- CaIr5P2 (Immm): r²SCAN field gradient Vzz (Ca) 2.29 ×10²¹ V/m², field gradient's asymmetry (Ca) 0.30, quadrupole coupling size (Ca) 2.26 MHz, highest NQR line (Ca) 0.480 MHz, field gradient Vzz (P) 6.51 ×10²¹ V/m², field gradient's asymmetry (P) 0.26
- Tl2MnSiSe4 (I-42m): r2SCAN+rVV10 field gradient Vzz (Si) -0.094 ×10²¹ V/m², field gradient's asymmetry (Si) 0.00, field gradient Vzz (Se) 22.4 ×10²¹ V/m², field gradient's asymmetry (Se) 0.07
- LaFeGa6 (P4/mmm): r²SCAN field gradient Vzz (La) 4.41 ×10²¹ V/m², field gradient's asymmetry (La) 0.00, quadrupole coupling size (La) 21.9 MHz, highest NQR line (La) 4.70 MHz, field gradient Vzz (Fe) -1.51 ×10²¹ V/m², field gradient's asymmetry (Fe) 0.00
- Ti2FeNi (P4/mmm): r²SCAN field gradient Vzz (Ni) 0.34 ×10²¹ V/m², field gradient's asymmetry (Ni) 0.00, quadrupole coupling size (Ni) 1.33 MHz, highest NQR line (Ni) 0.663 MHz
- ThSbTe (P4/nmm): r2SCAN+rVV10 field gradient Vzz (Th) -7.23 ×10²¹ V/m², field gradient's asymmetry (Th) 0.00, quadrupole coupling size (Th) 543 MHz, highest NQR line (Th) 163 MHz, field gradient Vzz (Sb) -26.6 ×10²¹ V/m², field gradient's asymmetry (Sb) 0.00
- GaAsO3 (Pcca): r²SCAN field gradient Vzz (Ga) -6.48 ×10²¹ V/m², field gradient's asymmetry (Ga) 0.67, quadrupole coupling size (Ga) 26.8 MHz, highest NQR line (Ga) 14.4 MHz, field gradient Vzz (As) -26.7 ×10²¹ V/m², field gradient's asymmetry (As) 0.63
- Sn2SbTe (I41/amd): r2SCAN+rVV10 field gradient Vzz (Te) -7.24 ×10²¹ V/m², field gradient's asymmetry (Te) 0.00
- Pd7Au3Zn2 (Fmmm): r²SCAN field gradient Vzz (Zn) -1.00 ×10²¹ V/m², field gradient's asymmetry (Zn) 0.20, quadrupole coupling size (Zn) 2.95 MHz, highest NQR line (Zn) 0.878 MHz